Computed values

r2SCAN+rVV10 predicts that the reaction O(surface) + F2(g) → 2 F(surface) + 1/2 O2(g) on (0001) surface of α-quartz SiO2 at 9.7 F nm⁻², after substitution of 1.4 O nm⁻² by 2 F apiece (1.44 nm² cell) (remark: not checked against measurements) has a mean ΔE_rxn from zero up to this coverage of -3.95 eV.